Calculated properties

Compound	Case	Theory	Remark	Thermodynamically stable charge state for E_F at the Si₀.₇₅Ge₀.₂₅ valence band maximum [e]	Most stable defect charge when the Fermi energy is at the bottom of the Si₀.₇₅Ge₀.₂₅ conduction band [e]
Se on Si's site near the interface of pseudomorphic Si0.75Ge0.25 on Si(001)	2.1 Å inside the Si₀.₇₅Ge₀.₂₅ layer from interface no. 1, 4-fold Si coordination	TASK	one site in one model; shallow levels aren't counted	2	0.00
single silicon vacancy near the boundary between SiO₂ and (110) Si₀.₇₅Ge₀.₂₅ epitaxially strained to Si	z = 4.7 Å into Si₀.₇₅Ge₀.₂₅, with z = 0 at interface 1, site surrounded by 1 Ge and 3 Si nearest neighbours	r2SCAN meta-GGA	one site in one model; shallow levels aren't counted	0.00	-1